DFT results

Calculations on Au8In3 [C2/m] with HSE06 yield a mean density of states in a window of roughly ±0.4 eV centred on EF of 0.226 states/eV per atom.